HSE06 gives amorphous Si47Ta43Al10 oxynitride with 35% N (remark: a learned potential made the glass) a calculated band gap including tail states of 3.368 eV.
HSE06 gives amorphous (SiO2)0.835(Y2O3)0.071(TiO2)0.066(La2O3)0.027 (remark: a learned potential made the glass) a calculated band gap including tail states of 5.222 eV.
HSE06 predicts that amorphous Si0.95Al0.05O1.05N0.617 (remark: a learned potential made the glass) has a calculated band gap including tail states of 4.747 eV.
HSE06 gives amorphous Si0.63Ta0.37O1.814N0.247 (remark: a learned potential made the glass) a calculated band gap including tail states of 3.931 eV.
r2SCAN predicts that amorphous Si0.85Mg0.15O1.255N0.396 (remark: a learned potential made the glass) has a calculated band gap including tail states of 3.659 eV.
HSE06 predicts that amorphous (SiO2)0.693(La2O3)0.19(Al2O3)0.118 (remark: a learned potential made the glass) has a calculated band gap including tail states of 5.599 eV.
HSE06 predicts that amorphous Si0.62Al0.31Y0.07O1.185N0.416 (remark: a learned potential made the glass) has a calculated band gap including tail states of 4.616 eV.
r2SCAN gives amorphous (SiO2)0.621(Ta2O5)0.297(Y2O3)0.083 (remark: a learned potential made the glass) a calculated band gap including tail states of 3.952 eV.
r2SCAN gives amorphous O57.14Al28.57Mg14.29 (remark: a learned potential made the glass) a calculated band gap including tail states of 4.10 eV.
r2SCAN gives amorphous Sr0.51Si0.39Sc0.1O0.844N0.397 (remark: a learned potential made the glass) a calculated band gap including tail states of 2.643 eV.
HSE06 gives amorphous (Al2O3)0.353(SiO2)0.561(La2O3)0.086 (remark: a learned potential made the glass) a calculated band gap including tail states of 5.628 eV.
r2SCAN gives amorphous Si0.58Mg0.22Ta0.2O1.298N0.388 (remark: a learned potential made the glass) a calculated band gap including tail states of 2.923 eV.